Calculated properties

hexagonal Cu1 Nd1 Si1(11-20) slab [No. 194], 4.1 Å thin film
functional: MACE-MPA-0 (machine-learned potential)
surface energy: 1.3 J/m2